Computed values

Ti at a Ni site of the [001] Σ5 (210) symmetric tilt grain boundary in C1 (CaF2-type) NiSi₂, areal solute density 1/1.30 nm⁻² by RPBE (remark: not checked against measurements) → segregation energy from its most stable form, off the lattice sites beside an empty Ni site, in bulk NiSi2 (negative if bound) (most stable site) -1.55 eV